Simulation summary

At the PET-MAD-S 1.6 (machine-learned potential) level, LaRu3Si2 (space group P6/mmm) shows a lowest zone-center optical phonon frequency (negative if imaginary) of 64.86 cm^-1.